[r²SCAN+D3(BJ)] GeSiC2 (P-6m2), +1% uniaxial strain along [11-20], other dimensions held (remark: without LO-TO splitting): highest zone-center phonon = 922 cm⁻¹
[PET-MAD-S 1.6 (machine-learned potential)] RbCdYF6 (P312) (remark: without LO-TO splitting): highest zone-center phonon = 450 cm⁻¹
[CHGNet 0.3.0 (machine-learned potential)] W2AuPd3 (Pmm2), +2.4% [001] uniaxial strain (remark: without LO-TO splitting): highest zone-center phonon = 161 cm⁻¹
[PBEsol] SrMg2O3 (Immm) (remark: without LO-TO splitting): highest zone-center phonon = 557 cm⁻¹
[PET-OMat-S (machine-learned potential)] PbSi3C6 (Cm), at 10 GPa (remark: without LO-TO splitting): highest zone-center phonon = 1078 cm⁻¹
[PBEsol] Nb2Ag (P4/nmm) (remark: without LO-TO splitting): highest zone-center phonon = 232 cm⁻¹
[r²SCAN+D3(BJ)] 3R-InSe, at a pressure of 2 GPa (remark: without LO-TO splitting): highest zone-center phonon = 238 cm⁻¹; vs observed: InSe (γ (3R), R3m) at ambient pressure: highest zone-centre phonon = 225 cm⁻¹ (single crystal, A1 nonpolar mode, Raman scattering)
[HSE06] AgCuAl (P-3m1) (remark: without LO-TO splitting): highest zone-center phonon = 270 cm⁻¹